Calculated properties

rev-vdW-DF2 gives CH3C(CH2)N on the Si-terminated (10-12) surface of TaSi2 (remark: the surface itself rearranges) a C-N bond length of the adsorbed species of 1.39 Å. rev-vdW-DF2 gives Al(N(CH3)2)(CH3)2 adsorbed on Al-terminated Al3Ti(110) (remark: some starts fell apart, so it may be short-lived) a C-N bond length of the adsorbed species of 1.48 Å.